transition-state theory on HSE06-D3(BJ)//r²SCAN+rVV10 (no better than guessing on published processes) predicts that the initial uptake of RuO4 with no inhibitor on OH-terminated Cu2O(100) (5.6 bridging groups per nm², a model for native Cu oxide) relative to OH-terminated amorphous SiO2 (4.1 groups per nm²) (precursor at 10 Pa) (remark: r2SCAN+rVV10 missed its lab check on sticking probabilities; first steps on ideal surfaces, not a film's selectivity; one patch of a glass that a learned potential made; the limits are for a further step that takes 1 s or no time; the slab has a lower form; this approach missed its lab check on selectivity; uptake on oxidised Cu may be too high) has a lower end of the estimated range of log10 of the oxidised Cu versus SiO2 uptake-rate ratio at 150 °C of 13.4, a lower end of the estimated range of log10 of the oxidised Cu versus SiO2 uptake-rate ratio at 250 °C of 9.6, a lower end of the estimated range of log10 of the oxidised Cu versus SiO2 uptake-rate ratio at 350 °C of 5.9, an upper limit of lg(R_Cu,ox/R_SiO2) at T = 150 °C of 25.0, an upper limit of lg(R_Cu,ox/R_SiO2) at T = 250 °C of 23.3 and an upper limit of lg(R_Cu,ox/R_SiO2) at T = 350 °C of 22.2.